DFT results

r²SCAN+rVV10 run on α-quartz SiO2(10-10) with 7.6 vicinal silanols per nm², band of the rock of CH3 bonded to Si (mixed with the antisymmetric Si-C stretch of CH3 bonded to Si; motion of the slab's own bonds; the 3rd highest in wavenumber of 3 such; 2 modes per cell) at the reacting site after the step O-H* + SiMe3(NMe2) → O-SiMe3* + HNMe2, cell area 1.3 nm² (remark: such values missed their lab check in r2SCAN+rVV10; the product may have lower forms; less sure, as it couples to atoms that were held) finished: harmonic vibrational frequency (intensity-weighted average) = 686 1/cm, harmonic freq. (deuterated, H → D) = 535 1/cm